Computed values

Crystal & Case & Functional & Remark & Result \\
\hline
three-coordinated Si defect (2 × Si, 1 × O neighbors) near the interface of Si(001) with HfSiO₄ & 0.6 Å into the Si from interface 2, the lower (001) face of Si against HfSiO4, total charge 0, reaction: Si• + H2O → Si-OH + H & DFT-r2SCAN & one path at one site in one model; the bonds that change differ from those named; the released atom ends up bonded, not free; the products have a lower arrangement; not checked against measurements & reverse activation energy 0.72 eV \\
SiO₂ on Si₀.₇₅Ge₀.₂₅(001) coherently strained to Si & Si dangling bond (backed by two Si and one Ge, a model of the Pb1 centre) near the interface, 1.0 Å into the Si0.75Ge0.25 from interface 1, total charge +1, reaction: Si-H → bare Si + H in a nearby bond & DFT-HSE06 & one path at one site in one model; this method missed its lab check & reverse activation energy 0.58 eV \\
(110)-oriented Si with an otherwise H-saturated surface & reaction SiH2CH3* + H* → SiH2* + CH4(g) (elimination from an adsorbed fragment; the group's CH3 leaves with the other site's H) at two bonded surface atoms (Ge-SiH2CH3 and Ge-H), calculated in a cell of 1.25 square nanometers & HSE06-D3(BJ)//r²SCAN+rVV10 with a CCSD(T) cluster correction & not checked against measurements; the path's product lies well above the lowest & activation barrier for the reverse reaction, starting from the adsorbed products 0.88 eV \\
missing O atom near the interface of amorphous Al₂O₃ with amorphous InGaZnO₄ & 5.1 Å into the amorphous Al2O3 from interface 2, total charge +2, reaction: H in the O vacancy + H on a nearby anion → the vacancy + H2 & HISS & one path at one site in one model; the products have a lower arrangement; not checked against measurements & reverse activation energy 0.14 eV; ΔE = E_final − E_initial 1.01 eV \\
hydroxylated (101) face of α-cristobalite (SiO₂) bearing 4.9 Q³ silanols per nm² & etch step (*O)3Si(NH2) + HCl(g) → (*O)3SiCl + NH3(g) (HCl replacing NH2), computational cell spanning 1.63 nm² in the surface plane & RPBE//r²SCAN+rVV10 & r2SCAN+rVV10 missed its lab check on barriers; a higher saddle may lie on the way; the saddle covers only a later part of the step; the saddle covers only part of the step & Ea,rev (from adsorbed products) 0.58 eV \\
an O vacancy near the interface of HfO2/SiO2 on Si0.75Ge0.25(001) strained to Si & 1.2 Å into the amorphous SiO2 from interface 1, the upper (001) face of Si0.75Ge0.25 against SiO2, total charge +1, reaction: among the atoms of Si-H-Si, a step that breaks Si-H and forms O-H & DFT-HSE06 & one path at one site in one model; a more direct path may be much lower; the products have a lower arrangement; not checked against measurements & reverse activation energy 1.21 eV \\
a regular Si-O bond near the interface of amorphous ZrO2 on amorphous SiO2 & 1.4 Å into the amorphous SiO2 from interface 1, total charge 0, reaction: Si-O + H2 → Si-H + H-O & DFT-r2SCAN & one path at one site in one model; the products have a lower arrangement; not checked against measurements & reverse activation energy 1.01 eV; ΔE = E_final − E_initial 2.97 eV \\
otherwise H-saturated Si(001)(2×1) containing rebonded SB steps & reaction AsH2* + H* → AsH* + H2(g) (elimination from an adsorbed fragment; the group's H leaves with the other site's H) at two neighbouring rebonded atoms at a step's foot (Si-AsH2 and Si-H), cell cross-section 4.73 nm² parallel to the surface & rev-vdW-DF2//r²SCAN+rVV10 & not checked against measurements; a spin crossing wasn't calculated; the path's product lies well above the lowest & Ea,rev (from adsorbed products) 0.02 eV \\